Within DFT-PBEsol, CaOSrTe (space group P63mc) is found to have a static permittivity of 11.4.
Cu2LaLuO2Te2 (space group P4mm) was studied in PBEsol+U, where its static permittivity equals 20.2.
Within DFT-r2SCAN, La3NOS2 (space group C2/m) is found to have a static permittivity of 17.9.
MgSe (space group P42/mnm) was studied in DFT-r2SCAN, where its static permittivity equals 6.5.
orthorhombic BaGeO3 was studied in DFT-PBEsol, where its static permittivity equals 11.8.
AgGaI4 (space group I-4) was studied in DFT-PBEsol, where its static permittivity equals 6.4.
Within DFT-PBEsol, HfLi2MgSe4 (space group P2/m) (remark: doubtful) is found to have a static permittivity of 34.2.
Within DFT-PBEsol, IO6PtRb (space group P312) (-1.6% biaxial strain in the (11-20) plane) is found to have a static permittivity of 7.1.
BaPRb (space group P63/mmc) was studied in DFT-PBEsol (remark: doubtful), where its static permittivity equals 33.9.
ullmannite-type IrSbSe (space group P213) was studied in N12, where its static permittivity equals 24.1.
AlCdInO4 (space group Imma) was studied in r²SCAN+D3(BJ), where its static permittivity equals 10.1.
Within DFT-r2SCAN, Ca2Zn2SeS3 (space group C2) is found to have a static permittivity of 13.4.